When GdBiCr2O6 (space group Pmn21) is calculated with HSE, the calculated minimum direct energy gap is 4.14 eV and the calculated Eg^SOC is 3.52 eV.